Computed values

Crystal	Symmetry	Theory	Absorption cross section per particle volume (C_abs/V) for a small sphere immersed in water, 400 to 700 nm [μm²/μm³]	Absorption cross section per particle volume (C_abs/V) for a small sphere immersed in water, 700 to 1350 nm [μm²/μm³]
Ba3Ga4Sn4	Immm	r²SCAN	14	6.9